First-principles data

Within r²SCAN+rVV10, PuHI2 (R3m) is found to have an electron eff. mass (ab plane) of 6.7 m_0.
ZrY3S6 (R-3) was studied in DFT (r2SCAN), where its average net Bader charge per Y atom equals 2.04 e, its average net Bader charge per Zr atom equals 1.99 e and its average net Bader charge per S atom equals -1.35 e.
Within DFT (r2SCAN), LaSc2Fe9 (R-3m) is found to have a Fe 3d orbital occupancy per atom of 6.8 and an EF-referenced center of mass of the occupied Fe 3d partial DOS of -2.21 eV.
Ni6GeSe2 (I4mm) was studied in DFT (r2SCAN), where its density of states at the Fermi level equals 0.44 per eV per atom.
tysonite LaF3 (P-3c1) was studied in DFT (r2SCAN), where its electron eff. mass (ab plane) equals 46 m_0.
Within DFT (r2SCAN), Rb3Cs2AtO6 (C2/m) is found to have an energy above hull (E_hull) of 0.0 meV/atom, a density of 5.32 g/cc and a ΔEf with SOC of -1.153 eV per atom.
MnTa2Se6 (C2/m) was studied in r²SCAN+rVV10, where its partial DOS of Mn 3d states at EF per eV and Mn atom equals 0.28, its partial DOS of Ta 5d states at EF per eV and Ta atom equals 1.01 and its partial DOS of Se 4p states at EF per eV and Se atom equals 0.18.
Within r²SCAN + SOC, Ge5Te4Se (I4/mmm) is found to have a r2SCAN band gap with spin-orbit coupling of 0.00 eV.
Within r²SCAN+rVV10, Au3RbS2 (P-3m1) is found to have a shear elastic modulus of 7.4 GPa, an elastic modulus (E) of 19.8 GPa, a ν of 0.34, a density of 7.77 g/cc, a B of 19.6 GPa and an A^U of 0.85.
Mn2ScB6 (Immm) was studied in DFT (r2SCAN), where its Sc 3d orbital occupancy per atom equals 1.7, its EF-referenced center of mass of the occupied Sc 3d partial DOS equals -3.04 eV, its Mn 3d orbital occupancy per atom equals 5.8, its EF-referenced center of mass of the occupied Mn 3d partial DOS equals -2.91 eV, its B 2p orbital occupancy per atom equals 2.6 and its EF-referenced center of mass of the occupied B 2p partial DOS equals -5.35 eV.
Within DFT (r2SCAN), Pt3Sr3Si (C2/m) is found to have an average net Bader charge per Sr atom of 1.36 e, an average net Bader charge per Pt atom of -1.63 e and an average net Bader charge per Si atom of 0.83 e.
CuIrTiSc (F-43m) was studied in DFT (r2SCAN), where its partial DOS of Sc 3d states at EF per eV and Sc atom equals 0.51, its partial DOS of Ti 3d states at EF per eV and Ti atom equals 1.67, its partial DOS of Ir 5d states at EF per eV and Ir atom equals 0.46 and its partial DOS of Cu 3d states at EF per eV and Cu atom equals 0.19.
Within DFT (r2SCAN), CoCu2Sr2O2Se2 (I4/mmm) is found to have a main component Vzz of the EFG tensor at O of 5.99 ×10²¹ V/m², an asymmetry parameter of the electric field gradient at O of 0.06, a magnitude of the O quadrupole coupling constant of 3.71 MHz, a highest-frequency O NQR line of 1.11 MHz, a main component Vzz of the EFG tensor at Se of 5.29 ×10²¹ V/m² and an asymmetry parameter of the electric field gradient at Se of 0.00.
Within r²SCAN+rVV10, Bi4In3Mg2 (C2/m) is found to have a calculated band gap including spin-orbit coupling of 0.00 eV.
Within r²SCAN+rVV10, LaAcTh2Sb4 (P2/m) is found to have a main component Vzz of the EFG tensor at La of -0.30 ×10²¹ V/m², an asymmetry parameter of the electric field gradient at La of 0.39, a magnitude of the La quadrupole coupling constant of 1.50 MHz, a highest-frequency La NQR line of 0.316 MHz, a main component Vzz of the EFG tensor at Ac of -1.38 ×10²¹ V/m² and an asymmetry parameter of the electric field gradient at Ac of 0.42.
Within r²SCAN+U+rVV10, Ag2PbCuBr6 (P1) is found to have a plasma energy of 0.91 eV, an rms electron group velocity at EF of 1.67 ×10⁵ m/s, a ρ0λ product of 108 ×10⁻¹⁶ Ω m², a minimum plasma frequency of 0.47 eV, an ωp,max of 1.11 eV and a resistivity–mean free path product along the best axis of 74.3 ×10⁻¹⁶ Ω m².
Within DFT (r2SCAN), V4CrMn3 (P4/mmm) is found to have a local magnetic moment on Cr of 1.78 Bohr magnetons.
YTeF (P4/nmm) was studied in DFT (r2SCAN), where its main component Vzz of the EFG tensor at Y equals 6.18 ×10²¹ V/m², its asymmetry parameter of the electric field gradient at Y equals 0.00, its main component Vzz of the EFG tensor at Te equals -7.22 ×10²¹ V/m², its asymmetry parameter of the electric field gradient at Te equals 0.00, its main component Vzz of the EFG tensor at F equals 0.59 ×10²¹ V/m² and its asymmetry parameter of the electric field gradient at F equals 0.00.
Within DFT (r2SCAN), Pd3AuSb (C2/c) is found to have a main component Vzz of the EFG tensor at Sb of 4.00 ×10²¹ V/m², an asymmetry parameter of the electric field gradient at Sb of 0.70, a magnitude of the Sb quadrupole coupling constant of 52.5 MHz and a highest-frequency Sb NQR line of 14.6 MHz.
W2CrSe4S2 (Pc) was studied in r²SCAN+rVV10, where its logarithmic derivative of the magnetic moment with respect to volume equals 0.52 and its B equals 38.6 GPa.
RbTlSnBr4 (I4mm) was studied in r²SCAN+rVV10, where its calculated lowest direct energy gap with spin–orbit effects equals 1.03 eV.
SrCa2Zn4 (Immm) was studied in DFT (r2SCAN), where its ε2 at 3 eV excluding the intraband (Drude) term equals 2.8 and its ε2 at 5 eV excluding the intraband (Drude) term equals 3.5.
Within DFT (r2SCAN), SnRhMgSc (F-43m) is found to have a K/G of 3.04, a longitudinal elastic wave velocity (vl) of 4.89 km/s, a transverse speed of sound of 2.34 km/s, an average speed of sound of 2.63 km/s, a Debye temperature (ΘD) of 300 K and a glass limit of κ_lat of 0.78 W m⁻¹ K⁻¹.
Within DFT (r2SCAN), Ga12PdLa4 (Im-3m) is found to have an ε2 at 3 eV excluding the intraband (Drude) term of 12 and an ε2 at 5 eV excluding the intraband (Drude) term of 8.1.
Within DFT (r2SCAN), Eu2GeMoO8 (I-4) is found to have a dNN(Ge–O) of 1.78 Å, a dNN(Mo–O) of 1.78 Å and a dNN(Eu–O) of 2.39 Å.
Within DFT (r2SCAN), Nb9O25As (C2) is found to have an effective mass of electrons of 1.30 m_0.
Within DFT (r2SCAN), Zn2Pd3Zr3 (P6_3/mcm) is found to have a magnitude of the Pd quadrupole coupling constant of 39.1 MHz, a highest-frequency Pd NQR line of 10.8 MHz, a main component Vzz of the EFG tensor at Zn of 0.93 ×10²¹ V/m², an asymmetry parameter of the electric field gradient at Zn of 0.00, a magnitude of the Zn quadrupole coupling constant of 2.74 MHz and a highest-frequency Zn NQR line of 0.821 MHz.
Within DFT (r2SCAN), Sn (P6_3/mmc) is found to have an ε2 at 3 eV excluding the intraband (Drude) term of 6.2 and an ε2 at 5 eV excluding the intraband (Drude) term of 1.3.
vacancy-ordered double perovskite PdRb2I6 was studied in r²SCAN+rVV10, where its plasma energy equals 0.70 eV, its rms electron group velocity at EF equals 2.13 ×10⁵ m/s and its ρ0λ product equals 256 ×10⁻¹⁶ Ω m².
La4MgPd (F-43m) was studied in DFT (r2SCAN), where its partial DOS of La 5d states at EF per eV and La atom equals 1.15, its partial DOS of La 4f states at EF per eV and La atom equals 0.11 and its partial DOS of Pd 4d states at EF per eV and Pd atom equals 0.17.
Within r²SCAN+rVV10 shifted to the HSE06 gap, In2Zn2S5 (R3m) is found to have a calculated E_onset − Eg of 0.08 eV, a direct absorption onset at α = 10 μm⁻¹ of 2.32 eV, a direct optical absorption coefficient α at λ = 589 nm of 5.6 per μm and an ideal solar cell efficiency η (thickness L = 0.5 μm, direct absorption) of 22.2 %.
Within DFT (r2SCAN), BiLa3O6 (R-3) is found to have a main component Vzz of the EFG tensor at La of -13.8 ×10²¹ V/m², an asymmetry parameter of the electric field gradient at La of 0.43, a magnitude of the La quadrupole coupling constant of 68.5 MHz and a highest-frequency La NQR line of 14.4 MHz.